First-principles data

non-crystalline MgSiO$_3$, reaction Mg-O + NH3 → Mg-NH2 + H-O of one molecule with one Mg-O bond, representative site with a 2.09 Å Mg–O bond, target Mg bound to 5 O, leaving O bound to 1 Si and 3 Mg inclined at 91°, 95° and 104° to the bond, post-reaction by r²SCAN+rVV10 (remark: a learned potential made the glass; other bonds change too) → attacked-Mg Bader charge 1.68 e, QTAIM charge of the leaving O atom -1.51 e, AIM charge on the nitrogen atom from the reactant molecule -1.55 e, net atomic charge of the transferred H from Bader analysis 0.65 e